DFT results

GeMgN2 in P3m1, no. 156, neutral O interstitial (O_i), biaxial ε∥ = +1.6%, (0001) plane in the ordered lattice's basis, cell size 36 atoms, μi at pure-element values | DFT (PBEsol) | defect formation energy: -0.40 eV
ordered Ge0.4Si0.6 in P-1, no. 2, neutral Ge monovacancy (V_Ge) (next to 1 Ge and 3 Si), 30-atom simulation cell, Ge-rich chemical potentials | RPBE (remark: doubtful: it includes the strain energy of another functional's geometry) | defect formation energy: 2.81 eV
ordered SnS1.25Se0.75 in P3m1, no. 156, neutral S monovacancy (V_S) (site 1 of 5), relative to the pure elements, supercell of 36 atoms | MACE-MPA-0+D3(BJ) (machine-learned potential) | defect formation energy: 1.70 eV
As2CaIn2 in P63/mmc, no. 194, neutral In antisite on the Ca site (In_Ca), relative to the pure elements, supercell of 30 atoms | MACE-MPA-0 (machine-learned potential) | defect formation energy: 2.58 eV
ordered W0.5Mo0.5Si in P-6m2, no. 187, neutral Si monovacancy (V_Si), relative to the pure elements, supercell of 36 atoms | DFT (PBE) | defect formation energy: 3.55 eV
ScPb2TaO6 in Amm2, neutral O vacancy (next to 1 Ta), 30-atom cell, from the pure elements | DFT (PBEsol) | defect formation energy: 5.40 eV
FeB-type SiTi, neutral H interstitial (H_i), 32-atom simulation cell, Si-rich chemical potentials | DFT (PBE) | defect formation energy: 0.22 eV
AgI4In in P2/m, no. 10, neutral H interstitial (H_i), relative to the pure elements, supercell of 24 atoms | vdW-DF-cx (remark: doubtful: it includes the strain energy of another functional's geometry) | defect formation energy: 0.97 eV
InGa4AlSb6 in P3m1, neutral Ga vacancy (site 1 of 4), 36-atom cell, from the pure elements | SevenNet-l3i5 (machine-learned potential) | defect formation energy: 1.32 eV
GaTa4Se8 in F-43m, neutral Se vacancy (3-fold site), 26-atom cell, from the pure elements | DFT (PBE) (remark: doubtful: it includes the strain energy of another functional's geometry) | defect formation energy: 3.01 eV
NbO6Pb2Ti in P4/mmm, no. 123, neutral O monovacancy (V_O) (next to 2 Nb), relative to the pure elements, supercell of 30 atoms | DFT (PBE) (remark: doubtful: it includes the strain energy of another functional's geometry) | defect formation energy: 5.23 eV
B20 RhSi, neutral Si monovacancy (V_Si), 32-atom simulation cell, Si-rich chemical potentials | DFT (PBE) | defect formation energy: 1.80 eV